First-principles data

cadmium hafnate (R3c), R3 ordering, 100% unlike pairs by PBEsol → ΔE relative to the R-3 configuration -5.676 meV per atom